Computed values

Calculations on CaO3Te (Pnma, #62) with r2SCAN+rVV10 yield a bulk modulus of 72 GPa.

With PBEsol, we obtain for GeHfV (P4/nmm, #129) a formation enthalpy of -0.68 eV atom⁻¹.

Calculations on the (100) face of Ag2H3C6O4SCl (P2_1/c, #14) with the study of adsorption in HSE06 (starting from r2SCAN+rVV10's structures) yield an E_ads of CO (HSE06) of -0.01 eV.

Calculations on Hf2N2Ni (P-3m1, #164) with r²SCAN (remark: the magnetic order is undecided) yield a highest magnetic moment on any atom of 0.26 Bohr magnetons, a magnetisation μ_0M of 0.00 T, a magnitude of the spin polarisation P at the Fermi energy of 0.00 % and an energy gain of the FM state over the most stable alternative spin configuration of -3 meV per magnetic atom.

With HSE06, we obtain for Al3C5Zr3 (P6_3/mmc, #194) a calculated energy gap of 0.00 eV. When it is measured, the band gap is 0 eV (metallic, no gap).

With DD-r2SCANH with spin-orbit coupling, we obtain for MgO8Pb2Sr3 (Pm, #6) a calculated energy gap of 3.34 eV.

With HSE06, we obtain for ordered Sn0.5Si0.5O2 (I-4, #82) a calculated minimum direct band gap of 5.43 eV and a theoretical density of 3.17 g/cm^3.

With HSE06, we obtain for Mg4Al3Cr4SbS16 (P2/m) a formation enthalpy of -1.17 eV atom⁻¹.